DFT results

When AuMnO2 [R-3m] is calculated with mBEEF, the V/N is 12 Å3/atom.